ThMnB4 in #65
functional: r2SCAN
density: 8.50 g/cm³
energy above competing phases: 13 meV/atom
cohesive energy: 6.21 eV/atom
states at Fermi level: 0.28 per eV per atom

NaH4BO4 in P21
functional: r2SCAN+rVV10
density: 2.07 g/cm³
energy above competing phases: 16 meV/atom
cohesive energy: 4.45 eV/atom
observed: NaH4BO4 (triclinic, P-1): density 1.91 g/cm³ (specific gravity)

Y5Co2 in #15
functional: PBE
density: 5.32 g/cm³
energy above competing phases: -5 meV/atom
cohesive energy: 4.58 eV/atom
states at Fermi level: 1.28 per eV per atom

Cs3SbTe4 in #217
functional: r2SCAN
density: 4.34 g/cm³
energy above competing phases: 34 meV/atom

α-LiAlH4
functional: r2SCAN
density: 0.94 g/cm³
energy above competing phases: 28 meV/atom
cohesive energy: 2.62 eV/atom
observed: density 917 kg/m³ (298 K), cohesive energy 1472.7 kJ/mol (298.15 K, atomisation enthalpy at 298 K)

RbDy2CuSe4 in #63
functional: r2SCAN
density: 6.25 g/cm³
energy above competing phases: -21 meV/atom

half-Heusler LiZnP
functional: PBE
density: 3.61 g/cm³
cohesive energy: 2.64 eV/atom

KBeP in C2/m
functional: r2SCAN+rVV10
density: 1.97 g/cm³
energy above competing phases: -96 meV/atom
cohesive energy: 3.37 eV/atom